Q: What does rev-vdW-DF2 give for hexagonal NaNbO2 in P6_3/mmc, no. 194?
A: The mass density is 5.60 g cm⁻³ and the E_compound − E_competing phases is -84 meV per atom.

Task: estimate the r2SCAN+rVV10 result for monoclinic PbNi(CN)4 in P2/c, no. 13.
Answer: mass density 3.69 g cm⁻³, E_compound − E_competing phases 317 meV per atom and atomization energy per atom 5.51 eV atom⁻¹